the reaction AlH2(CH3)* → AlH2* + CH3* on Al-terminated Al3Ta(110) by RPBE//rev-vdW-DF2 -> forward barrier E_a,fwd, referenced to the adsorbed reactant 0.99 eV, apparent activation energy relative to the gas-phase reactant -0.71 eV
wurtzite Al0.75Sc0.25N co-doped with Ti on 8.33% of cation sites and C on 8.33% of anion sites, zero stress, one Al32Sc12Ti4C4N44 special quasirandom structure (SQS) by DFT-HSE06 -> ε_11^S (static, ⊥ c) 9.90, static k value along c at fixed strain 14.44
AlN (wurtzite), Sc content 16.7% of cation sites, (0001) film, biaxial strain ε = -1%, one quasi-random cation arrangement in an Al40Sc8N48 cell by r2SCAN+rVV10 (remark: this method missed its lab check) -> high-frequency dielectric constant perpendicular to the c axis 4.58, high-frequency relative permittivity ε_∞ along c 4.79
amorphous InGaZnO4, O atom (bonded to 2 In, 1 Ga and 1 Zn; 3.03 Å from the defect) at interstitial H (charge -1; as a hydroxyl; nearest metals Zn at 2.4 Å, Zn at 2.5 Å, Zn at 2.6 Å, In at 2.6 Å and Ga at 2.8 Å) by HSE06 on r2SCAN geometries (remark: such values missed their lab check; a learned potential made the glass; it may ionize in a larger cell; metals trap two of the electrons, and in HSE06 such forms are almost never as stable as charge +1) -> nuclear quadrupole coupling constant C_Q of ¹⁷O 1.92 MHz
reaction W((CH3)3CN)* → W(CH3C(CH2)(CH3)N)* + H* on W(110) by harmonic transition-state theory on rev-vdW-DF2 (remark: this method missed its lab check on barriers; a bond is so stretched that an adsorbate may be little more than its pieces; a ligand is bound by another atom than usual; the barrier may be far too high, as the path may not begin at the reactant's lowest pose) -> log10(k_f/s⁻¹) at 200 °C 0.8, log10(k_f/s⁻¹) at 300 °C 3.0, log10(k_f/s⁻¹) at 400 °C 4.5
gas-phase dissociation SiMe2(SiH3) → SiMe(SiH3) + CH3 by ωB97M-V//ωB97X-D3(BJ) (remark: not checked against measurements) -> dissociation energy at 0 K 2.75 eV
amorphous In-Ga-Zn-O (In:Ga:Zn = 5:1:6), In atom (neighbours O at 2.07, 2.07, 2.09 and 2.13 Å; H at 2.28 Å; nearest metal Zn at 3.22 Å; 2.28 Å from the defect) at interstitial H (charge 0; as H on metal; nearest metals Zn at 1.7 Å, In at 2.3 Å, In at 2.5 Å, In at 3.1 Å and Zn at 3.2 Å) by LAK on r2SCAN geometries (remark: a learned potential made the glass; the structure isn't a minimum in HSE06; this form is never the stable one in HSE06) -> site-projected s spin magnetisation (PAW sphere) -0.006 electrons, p-orbital spin population in the atom's PAW sphere -0.003 electrons, d spin density integrated over the atom's PAW sphere 0.007 electrons
Mo(110) (clean surface), MoO2Cl2 adsorbed on a full inhibitor layer of benzenethiol (bound by PhSH → C6H5* + S* + ½ H2; 2.0 per nm²), 10 Pa gas pressure, 1.54 nm² cell by transition-state theory on optB88-vdW//r2SCAN+rVV10 (remark: not checked against measurements; with estimated vibrations) -> log10 of the equilibrium fractional coverage of the molecular (non-dissociated) precursor state at 400 °C, ignoring its reactions -0.5
Ga0.75Sc0.25N (wurtzite), In content 4.17% of cation sites, zero stress, one Ga34Sc12In2N48 special quasirandom structure (SQS) by r2SCAN+rVV10 -> mean Ga charge state from Bader partitioning, positive for electron loss 1.65 e, mean Sc charge state from Bader partitioning, positive for electron loss 1.90 e, mean In charge state from Bader partitioning, positive for electron loss 1.55 e, mean N charge state from Bader partitioning, positive for electron loss -1.71 e
Cu in place of one Nb atom 0.7 Å below the Si-terminated NbSi2(10-12) surface by BEEF-vdW on rescaled rev-vdW-DF2 geometries (remark: the same calculation in rev-vdW-DF2 missed its lab check on pure metals) -> Cu-for-Nb substitution energy vs. solid copper and niobium 1.52 eV, segregation energy E_seg with respect to the same type of site at a depth of 4.1 Å (negative if this site is favoured) -1.83 eV
the aqueous conversion of [Ba(C2H4NO2)(H2O)8]⁺ (distorted tricapped trigonal prismatic, singlet, ligand bound by 1 carboxyl O) to [Ba(C2H4NO2)(H2O)9]⁺ (bicapped square antiprismatic, singlet, ligand bound by 1 carboxyl O), balanced by liquid water; ligand, in any protonation state: glycinate by PBE0-D3(BJ)/SMD//B3LYP-D4 with no outer waters (remark: not checked against measurements) -> ΔG°(25 °C) 29.1 kJ/mol
Si2Cl6-adsorbed hydroxylated m-ZrO2 (-111) surface, 4.5 bridging OH groups/nm², adsorbed without dissociation, 0.75/nm² by r2SCAN+rVV10 (remark: partly dissociated, with a bond stretched by over 18%; a bond of the surface opens) -> Bader charge on the adsorbate (net, positive for electron loss) 0.08 e, vacuum level shift ΔE_vac due to adsorption 1.16 eV
rutile TiO2 with 1 Ti replaced by Zr in a supercell of 8 formula units, (110) film at -2% biaxial strain, space group Imm2, the ideal rutile cell's axes a ≤ b, single domain at 0 K and fixed strain by r2SCAN+rVV10 with PBEsol's Born charges and ε∞ (remark: this method missed its lab check; for one orientation of the dopants; undoped rutile TiO2 comes out much too soft) -> lowest eigenvalue of ε(0) 83.7, middle eigenvalue of the static dielectric tensor 102, static dielectric constant κ along the highest-permittivity principal axis 146
β-Si3N4 (P63/m), Mg on Si's site next to O on N's site, charge 0, spin 1/2, on the N site with 3 Si at a mean 1.74 Å, about C1 symmetry, nucleus: N with 3 Si at 1.74 to 1.76 Å, 2.79 Å from the atom with the most spin by DFT-HSE06 -> ¹⁴N isotropic hyperfine coupling constant 7.00 MHz, b(¹⁴N) in A∥ = a + 2b 4.57 MHz, e²Qq/h (¹⁴N) -1.56 MHz, electric field gradient asymmetry parameter 0.17, net unpaired spin inside the atomic Voronoi polyhedron 0.079 electrons, l = 0 projected spin population in the atom's PAW sphere 0.003 electrons
hydroxylated monoclinic HfO2(-111), with 2.3 terminal OH and 2.3 bridging OH per nm², band of the rock of CH3 bonded to Si (mixed with the antisymmetric Si-C stretch of CH3 bonded to Si; the 2nd highest in wavenumber of 3 such; 2 modes per cell) at the reacting site after the step O-H* + SiMe3(NMe2) → O-SiMe3* + HNMe2, 1.3 nm² cell by r2SCAN+rVV10 (remark: not checked against measurements; the product may have lower forms) -> IR intensity per cell from the dynamic dipole normal to the surface 0.3 km/mol
gas-phase reaction Al(CH3CH(CH2)CH3)2(Me-amd) → Al(CH3CH(CH2)CH2)(Me-amd) + CH3CH(CH3)CH3, Me-amd: N,N'-dimethylacetamidinate by RPBE//PBE0-D3(BJ) (remark: not checked against measurements) -> ΔH_298K of reaction 41.8 kJ/mol